First-principles data

With GGA-PBEsol, we obtain for Fe$_{3}$CoPd$_{4}$ [#123] a density ρ of 10.38 g/cc, a ⟨d$_{NN}$⟩ of 2.632 Å, a lattice constant a of 2.652 Å, a cell length c of 14.84 Å and an average distance from the Pd site to its 12 nearest neighbors of 2.642 Å.
Calculations on Al$_{5}$N$_{2}$P$_{2}$Bi [#119] with r²SCAN yield a density ρ of 4.151 g/cc, a ⟨d$_{NN}$⟩ of 2.149 Å, a lattice constant a of 3.542 Å, a cell length c of 27.67 Å and an average distance from the Bi site to its 4 nearest neighbors of 2.876 Å.
With GGA-PBEsol, we obtain for AuCo$_{4}$NiSn$_{2}$ [#38] a density ρ of 11.37 g/cc, a ⟨d$_{NN}$⟩ of 2.550 Å, a lattice constant a of 4.253 Å, a unit-cell edge length b of 5.519 Å, a cell length c of 9.069 Å and an average distance from the Co site to its 12 nearest neighbors of 2.653 Å.
Calculations on Ta5WSi8 [Amm2] with r²SCAN yield a density ρ of 10.46 g/cc, a ⟨d$_{NN}$⟩ of 2.674 Å, a lattice constant a of 4.654 Å, a unit-cell edge length b of 4.653 Å, a cell length c of 19.25 Å and an average distance from the W site to its 14 nearest neighbors of 2.897 Å.